First-principles data

crystal & system & method & remark & band composition (share of the assigned motion) [%] \\
\hline
amorphous SiO2 with 4.1 OH per nm² & band of the twist of CH2 bonded to two C (one mode per cell) at the reacting site after the step O-H* + Si(nPr)(OMe)3 → O-Si(nPr)(OMe)2* + MeOH, 1.5 nm² cell & r2SCAN+rVV10 & one small patch, and a learned potential made the glass; the product may have lower forms & 67 \\